DFT (r2SCAN) gives Ga₄Rh₅Sr₂ (space group Fmmm, no. 69) a Drude plasma frequency of 2.93 eV, a square root of the mean-square Fermi velocity of 3.57 ×10⁵ m/s, a bulk resistivity × electron mean free path of 22.8 ×10⁻¹⁶ Ω m², a min. plasma freq. of 2.10 eV, a maximum plasma frequency of 3.80 eV and a ρ × λ (best axis) of 15.0 ×10⁻¹⁶ Ω m².
DFT (r2SCAN) predicts that La3Zn (space group P4/mmm) has an unscreened free-carrier plasma energy ħω_p of 3.44 eV, a smallest eigenvalue of the unscreened plasma frequency tensor of 1.71 eV, an energy of the lowest plasmon mode of 10.87 eV, a −Re(ε)/Im(ε) at a wavelength of 633 nm of 0.28, an α_s (opaque sample) of 35 % and a T_lum (film thickness 10 nm) of 20 %.